Compound	Space group	Method	Remark	E_mix (ref. Sr2P and Ca2P, both R-3m) [meV atom⁻¹]
rhombohedral ordered Sr0.5Ca1.5P	R-3m	HISS	doubtful: it includes the strain energy of another functional's geometry	1.579